Computed values

With DFT (r2SCAN), we obtain for Ga5Al2As4Sb3 (R3m) (-0.5% biaxial strain in the (10-10) plane) (remark: without LO-TO splitting) a highest phonon wavenumber at q = 0 (without LO–TO splitting) of 375 1/cm.
Calculations on Al2CuNi (P4/mmm, No. 123) (at the lattice parameters of NiPtAl2) with BEEF-vdW yield a magnetization M of 0.00 μB/atom.